Calculated properties

At the DFT-r2SCAN level, CaNi2RuGa4 (space group R-3m) shows a real part of the relative permittivity at 633 nm of -5.8 and an imaginary permittivity ε″ at 633 nm of 19.

According to DFT-r2SCAN, rhombohedral Sr2MgSbO6 (space group R-3, no. 148) has a real part of the relative permittivity at 633 nm of 1.4 and an imaginary permittivity ε″ at 633 nm of 0.25.

At the DFT-r2SCAN level, tetragonal CaPt2Au4 (space group I4/mmm, no. 139) shows a real part of the relative permittivity at 633 nm of -6.5 and an imaginary permittivity ε″ at 633 nm of 16.

According to DFT-r2SCAN, Y2AsS (space group R-3m) has a real part of the relative permittivity at 633 nm of 2.9 and an imaginary permittivity ε″ at 633 nm of 1.0.

According to DFT-r2SCAN, orthorhombic Sc2Zn3In3 (space group Pmmm, no. 47) has a real part of the relative permittivity at 633 nm of -0.33 and an imaginary permittivity ε″ at 633 nm of 31.

According to DFT-r2SCAN, trigonal ordered CaNi2Ge0.5Si0.5 (space group P-3m1, no. 164) has a real part of the relative permittivity at 633 nm of -2.4 and an imaginary permittivity ε″ at 633 nm of 9.9.

According to DFT-r2SCAN, orthorhombic Pt5AgP2 (space group Immm, no. 71) has a real part of the relative permittivity at 633 nm of 3.2 and an imaginary permittivity ε″ at 633 nm of 19.

According to DFT-r2SCAN, orthorhombic Ti6TaRh5 (space group Immm, no. 71) has a real part of the relative permittivity at 633 nm of -7.9 and an imaginary permittivity ε″ at 633 nm of 30.

According to DFT-r2SCAN, TaNb2W5 (space group I4/mmm) has a real part of the relative permittivity at 633 nm of -5.3 and an imaginary permittivity ε″ at 633 nm of 20.

According to DFT-r2SCAN, Pt4Au2Si7 (space group C2/m) has a real part of the relative permittivity at 633 nm of 2.3 and an imaginary permittivity ε″ at 633 nm of 21.

According to DFT-r2SCAN, tetragonal Ba2CuGa3Sn4 (space group P-4m2, no. 115) has a real part of the relative permittivity at 633 nm of -0.81 and an imaginary permittivity ε″ at 633 nm of 25.

At the DFT-r2SCAN level, YHg2 (space group P6/mmm) shows a real part of the relative permittivity at 633 nm of -3.5 and an imaginary permittivity ε″ at 633 nm of 18.

According to DFT-r2SCAN, hexagonal V (space group P63/mmc, no. 194) has a real part of the relative permittivity at 633 nm of -7.9 and an imaginary permittivity ε″ at 633 nm of 39.

At the DFT-r2SCAN level, V4GeC2 (space group Cmcm) shows a real part of the relative permittivity at 633 nm of -1.5 and an imaginary permittivity ε″ at 633 nm of 20.

According to DFT-r2SCAN, monoclinic Y6Ge2As3Se (space group C2/m, no. 12) has a real part of the relative permittivity at 633 nm of 4.5 and an imaginary permittivity ε″ at 633 nm of 8.4.

According to DFT-r2SCAN, cubic TbH3 (space group Fm-3m, no. 225) has a real part of the relative permittivity at 633 nm of 9.4 and an imaginary permittivity ε″ at 633 nm of 14.

At the DFT-r2SCAN level, tetragonal Ti8CO4 (space group P-4m2, no. 115) shows a real part of the relative permittivity at 633 nm of -6.9 and an imaginary permittivity ε″ at 633 nm of 22.

According to DFT-r2SCAN, monoclinic ZrNbNiP (space group P21/m, no. 11) has a real part of the relative permittivity at 633 nm of 5.8 and an imaginary permittivity ε″ at 633 nm of 17.

According to DFT-r2SCAN, cubic CsEuF3 (space group Pm-3m, no. 221) has a real part of the relative permittivity at 633 nm of 3.3 and an imaginary permittivity ε″ at 633 nm of 1.4.

According to DFT-r2SCAN, rhombohedral La2Mg15In2 (space group R-3m, no. 166) has a real part of the relative permittivity at 633 nm of -21 and an imaginary permittivity ε″ at 633 nm of 24.

At the DFT-r2SCAN level, Sc2Ir5AlSi2 (space group P4/mbm) shows a real part of the relative permittivity at 633 nm of 7.6 and an imaginary permittivity ε″ at 633 nm of 12.

At the DFT-r2SCAN level, tetragonal Mg4IrAu3 (space group P4/mmm, no. 123) shows a real part of the relative permittivity at 633 nm of -22 and an imaginary permittivity ε″ at 633 nm of 17.

According to DFT-r2SCAN, hexagonal Ti3Rh5Pd (space group P63/mcm, no. 193) has a real part of the relative permittivity at 633 nm of 16 and an imaginary permittivity ε″ at 633 nm of 45.

According to DFT-r2SCAN, tetragonal Y3Ru2Rh (space group P4/mmm, no. 123) has a real part of the relative permittivity at 633 nm of -2.4 and an imaginary permittivity ε″ at 633 nm of 12.

At the r2SCAN+rVV10 level, Ac4Ir2S (space group R-3m) shows a real part of the relative permittivity at 633 nm of -1.9 and an imaginary permittivity ε″ at 633 nm of 11.

According to DFT-r2SCAN, tetragonal Ag2Zn (space group I4/mmm, no. 139) has a real part of the relative permittivity at 633 nm of -18 and an imaginary permittivity ε″ at 633 nm of 2.7.

At the DFT-r2SCAN level, orthorhombic Ca5Zn2Sn5 (space group Immm, no. 71) shows a real part of the relative permittivity at 633 nm of 4.2 and an imaginary permittivity ε″ at 633 nm of 22.

At the r2SCAN+rVV10 level, rhombohedral Na2AgSnCl6 (space group R3, no. 146) shows a real part of the relative permittivity at 633 nm of 1.1 and an imaginary permittivity ε″ at 633 nm of 1.9.

At the DFT-r2SCAN level, monoclinic CoRh2Ga8 (space group C2/m, no. 12) shows a real part of the relative permittivity at 633 nm of 8.0 and an imaginary permittivity ε″ at 633 nm of 19.

At the DFT-r2SCAN level, orthorhombic CeNiRu2B2 (space group Cmmm, no. 65) shows a real part of the relative permittivity at 633 nm of 3.2 and an imaginary permittivity ε″ at 633 nm of 27.

At the DFT-r2SCAN level, orthorhombic ordered Ba0.5Ca0.5Sn (space group Cmcm, no. 63) shows a real part of the relative permittivity at 633 nm of 12 and an imaginary permittivity ε″ at 633 nm of 19.

According to DFT-r2SCAN, Mg3Au4Al2 (space group C2/m) has a real part of the relative permittivity at 633 nm of -13 and an imaginary permittivity ε″ at 633 nm of 14.